PBEsol ΔSCF on r2SCAN+rVV10 geometries gives a surface Hf atom (bonded to 5 O and H, and to 2 C of the adsorbate; 0.8 Å below the adsorbate-free surface's top heavy atom) beside intact adsorbed ZnEt2 on pristine monoclinic HfO2(001) (surface concentration Γ = 0.95 nm⁻²) (remark: its lab check passed, but had no case like this; the surface is metastable, as it has a lower form; less sure for a transition metal in a compound) a ΔBE(Hf 4f7/2) vs. the substrate peak of 0.11 eV.
HSE06 on r2SCAN geometries gives a Zn atom (bonded to 4 O; 2.48 Å from the defect) at interstitial H (charge -1; as a hydroxyl; nearest metals Zn at 2.5 Å, Zn at 2.6 Å, Zn at 2.7 Å, In at 2.9 Å and Zn at 3.2 Å) in a-InZnO (In:Zn = 1:1) (remark: such values missed their lab check; a learned potential made the glass; it may ionize in a larger cell; metals trap two of the electrons, and in HSE06 such forms are almost never as stable as charge +1) a ⁶⁷Zn quadrupole coupling constant (C_Q) of -26.8 MHz.
DFT (r2SCAN) gives an H-decorated O vacancy near the Al2O3 interface on the In-terminated InP(001) surface (0.1 Å into the amorphous Al2O3 from interface 1, the upper cation-terminated (001) face of InP against Al2O3) (remark: one site in one model; includes a wider rearrangement of the stack; the passivant doesn't stay bonded at the defect; a nearby site is lower; a lower state of another sort isn't counted; not checked against measurements) an Eb (>0 bound) vs. interstitial H at 4.4 Å in a-Al2O3, EF at mid-gap of InP of -0.24 eV.
PBEsol on HSE06 geometries gives a substitutional sulfur impurity paired with a substitutional silicon impurity (S(Ge)–Si(Ge)) in diamond-cubic Ge in No. 227 (at the measured lattice, charge +1, spin 1/2, about Cs symmetry, nucleus: Ge with 4 Ge at 2.42 to 2.44 Å, 2.42 Å from the atom with the most spin) (remark: the isotropic part lacks core polarization) a ⁷³Ge isotropic HF parameter a of 2.36 MHz and an anisotropic ⁷³Ge hyperfine coupling constant b (A∥ = a + 2b) of -0.87 MHz.
hybrid DFT (HSE06) predicts that Ni on Zr's site in monoclinic ZrO2 in P21/c (charge -1, spin 1/2, about C1 symmetry, nucleus: O with 1 Ni at 1.86 Å and 2 Zr at 2.07 to 2.08 Å, 1.86 Å from the atom with the most spin) has a ¹⁷O Fermi contact term of -5.42 MHz, an anisotropic ¹⁷O hyperfine coupling constant b (A∥ = a + 2b) of 8.84 MHz, a ¹⁷O nuclear quadrupole coupling e²Qq/h of -6.45 MHz, a η of 0.31, a net spin within the atom's Voronoi cell of -0.064 electrons and a PAW-sphere p spin population of the atom of -0.057 electrons.
ωB97M-V/C-PCM//B3LYP-D4 gives the cleavage of the Si–O bond of Si(OH)3-OH by F⁻ in water (4 additional explicit water molecules, 1 M etchant, associative mechanism) (remark: this method missed its lab check) a largest free energy barrier at 25 °C measured from the reactants or any preceding minimum of 63.2 kJ mol⁻¹ and a log10 of the pseudo-first-order Eyring rate constant per bond in s⁻¹ at 25 °C and 1 mol/L etchant of 1.7.
PBEsol ΔSCF on r2SCAN+rVV10 geometries gives a Cl atom (bonded to Zr; accepting 2 H bonds from O; one of 4 alike) of intact adsorbed ZrCl4 on β-Si3N4 (0001) with surface densities of 6.0 nm⁻² for OH and 6.0 nm⁻² for NH (surface concentration Γ = 0.67 nm⁻²) (remark: its lab check passed, but had no case like this; the surface is metastable, as it has a lower form; a bond of the surface opens) a Cl 2p3/2 binding energy (referenced to the vacuum level of the adsorbate-free surface, calibrated to one measured line) of 204.36 eV.
rev-vdW-DF2//r2SCAN+rVV10 predicts that SiH3/Si(111):H, with each top-layer Si bonded to a single H (molecular adsorption, coverage 0.87 nm⁻²) (remark: not checked against measurements; at best metastable, as a reacted form is lower in r2SCAN+rVV10) has an energy of adsorption, negative when adsorption is favorable of -0.23 eV.
HSE06-D3(BJ) on r2SCAN+rVV10 geometries gives one Se atom on free-standing graphene with a single C vacancy whose 3 rim atoms are replaced by N (remark: r2SCAN+rVV10 missed the one such barrier measured; bonds of the sheet break open; partly strain, at r2SCAN+rVV10's lattice constant) an energy of the penetration transition state with respect to the isolated atom of 2.15 eV.
DD-PBE0 predicts that V_O in a-In-Ga-Zn-O (In:Ga:Zn = 1:2:1) (remark: a learned potential made the glass; not checked against measurements) has a SD of the (+2/0) CTL over sites, with any downhill hop taken in both charge states of 0.31 eV.
rev-vdW-DF2 with spin-orbit coupling gives a bilayer of α-In2Se3-type In2Te3 (fourfold side up) on α-In2Se3-type In2Te3 (fourfold side down) in AbBcA BaCcB stacking (sites lettered from the bottom, anions in capitals) (remark: not checked against measurements; a layer's own planes slip at some shifts, so it may keep its form only by symmetry) a VBM at Γ relative to the vacuum level above of -4.569 eV, a layer-projected weight of the valence band maximum (VBM) on layer 1 from the bottom of 69 %, a layer-projected weight of the valence band maximum (VBM) on layer 2 from the bottom of 31 %, a vacuum-aligned CBM at the Gamma point (top-side vacuum reference) of -4.337 eV, a layer 1 character of the conduction-band minimum (bottom layer = 1) of 48 % and a layer 2 character of the conduction-band minimum (bottom layer = 1) of 52 %.
HSE06//r2SCAN+rVV10 gives 4H-SiC(000-1):H (1 ML H on the top C layer) after substitution of 1.0 H nm⁻² by F (0.98 nm² surface cell) (remark: on the hexagonally stacked one of this polytype's two terraces; r2SCAN+rVV10 missed its lab check on level shifts) a ΔV_vac relative to the unmodified surface, referenced to the bulk-like potential in the slab interior of 0.43 eV.